bare non-crystalline Al2O3, surface Al atom (bonded to 3 O, and to S of the adsorbate; 0.2 Å below the adsorbate-free surface's top heavy atom) beside intact adsorbed H2S, coverage 0.90 × 10¹⁴ cm⁻²
functional: HSE06 ΔSCF on r2SCAN+rVV10 geometries
remark: its lab check passed, but had no case like this; one small patch, and a learned potential made the glass; at best metastable, as a reacted form is lower
Al 2p3/2 relative binding energy (substrate line set to zero): -0.53 eV

clean RuAl(110), surface Al atom (bonded to 6 Ru and 4 Al, and to Ga of the adsorbate; 0.1 Å below the adsorbate-free surface's top heavy atom) beside intact adsorbed GaMe3, coverage 1.00 × 10¹⁴ cm⁻²
functional: RPBE ΔSCF on r2SCAN+rVV10 geometries
remark: its lab check passed, but had no case like this; at best metastable, as a reacted form is lower
Al 2p3/2 relative binding energy (substrate line set to zero): 0.17 eV

clean NiAl(110), surface Al atom (bonded to 6 Ni and 3 Al, and to O of the adsorbate; 0.1 Å above the adsorbate-free surface's top heavy atom; one of 3 alike) beside reacted O3 (split into 3 × O (on Al and Ni)), coverage 1.08 × 10¹⁴ cm⁻²
functional: r2SCAN ΔSCF on r2SCAN+rVV10 geometries
remark: its lab check passed, but had no case like this; other products may be lower
Al 2p3/2 relative binding energy (substrate line set to zero): 0.29 eV
initial-state contribution to the Al 2p3/2 core-level shift relative to the substrate peak: 0.29 eV
final-state component of the Al 2p3/2 CLS (referenced to the substrate line): 0.00 eV

bare AlN(10-10), Al atom (in CH3AlCl; bonded to C and Cl, and to 2 N and Al of the surface) of reacted AlMe2Cl (split into CH3AlCl (on Al and N) and CH3 (on Al)), coverage 1.08 per nm²
functional: r2SCAN ΔSCF on r2SCAN+rVV10 geometries
remark: its lab check passed, but had no case like this; other products may be lower
Al 2p3/2 relative binding energy (substrate line set to zero): 1.34 eV
initial-state contribution to the Al 2p3/2 core-level shift relative to the substrate peak: 1.14 eV
final-state component of the Al 2p3/2 CLS (referenced to the substrate line): 0.20 eV